First-principles data

In experiments on N4 Zr3 (amorphous), the static permittivity is 36 (film, grown by atomic layer deposition). According to GGA-PBEsol, N4 Zr3 (I-43d) has a static dielectric constant of 18.8.